[r2SCAN with a full core hole] InGaZnO4 in a low-density amorphous state at 5.24 g/cm³, O atom (neighbours Ga at 1.80 Å (which has 4 O), Zn at 1.95 Å (4 O), Ga at 1.95 Å (5 O)), quenched sample no. 2, free of defects, convolved with a 1 eV broadening function, energies calibrated on the observed peak of ZnO (remark: not checked against measurements; a learned potential made the glass): O K-edge peak absorption cross section (single peak) = 1.45 Mb